DFT results

SevenNet-0 (machine-learned potential) predicts that vacancy-ordered double perovskite Cs2SnCl6 (space group Fm-3m) has a compression modulus of 7 GPa.
DFT (PBE) predicts that Al2GaB3N3P3 (space group P31m) has a compression modulus of 161 GPa.
PET-MAD-S 1.6+D3(BJ) (machine-learned potential) gives BiSb₃Se₃Te₃ (space group #8) a compression modulus of 32 GPa.
DFT (PBEsol) gives Al4PSb2As (space group Pmm2) a compression modulus of 64 GPa.
PET-OMat-S (machine-learned potential) predicts that WVO₄ (space group #65) (remark: doubtful: it relaxed to a cell whose proportions differ from the given one's by over 8%) has a compression modulus of 211 GPa.
MACE-MPA-0 (machine-learned potential) gives CoCu (space group #187) a compression modulus of 162 GPa.
DFT (PBE) predicts that Ru2Sb2TeS (space group P21) has a compression modulus of 117 GPa.
MEAM (force field) predicts that MgAl₇ (space group #166) has a compression modulus of 71 GPa.
rigid-ion Morse (force field) gives TiSnO4 (space group I-4m2) a compression modulus of 178 GPa.
SevenNet-0 (machine-learned potential) predicts that ZrTiInN (space group P-6m2) has a compression modulus of 141 GPa.
DFT (PBE) predicts that BaSeS (space group #9) has a compression modulus of 33 GPa.
r2SCAN+rVV10 predicts that LaYO₂I₂ (space group #74) has a compression modulus of 34 GPa.